Calculated properties

Calculations on the (001) surface of AuAgSn2 (P21/m) (21.1 Å film) with HSE06 (remark: doubtful: it includes the strain energy of another functional's geometry) yield a surface energy of 0.43 J/m2.

Calculations on the (100) surface of NbW₂Mo₄ (I4mm) (t_film = 7.9 Å) with PBEsol (remark: doubtful: the cell's symmetry or starting geometry may have kept it from a lower structure) yield a surface energy of 3.81 J/m2.

With MS-PBEl, we obtain for the (110) surface of LaPdSi (I4₁md) (t_film = 12.0 Å) (remark: doubtful: it includes the strain energy of another functional's geometry) a surface energy of 1.06 J/m2.

With HSE06, we obtain for the (101) surface of Zr4ZnGa (P4/mcc) (8.2 Å film) (remark: doubtful: it includes the strain energy of another functional's geometry) a surface energy of 1.72 J/m2.

With LDA, we obtain for the (110) surface of Sc2FeIn (P4/mmm) (4.5 Å film) (remark: doubtful: it includes the strain energy of another functional's geometry) a surface energy of 1.48 J/m2.

With TPSS, we obtain for the (010) surface of Cd2SeTe (Pmn21) (8.9 Å film) (remark: doubtful: it includes the strain energy of another functional's geometry) a surface energy of 0.18 J/m2.

Calculations on the (100) surface of BaAu₃Si (I4mm) (t_film = 4.7 Å) with r2SCAN+SOC (remark: doubtful: it includes the strain energy of another functional's geometry) yield a surface energy of 0.73 J/m2.

Calculations on the (001) surface of V4W3 (I4/mmm) (10.6 Å film) with PET-OMAD-S (machine-learned potential) yield a surface energy of 3.81 J/m2.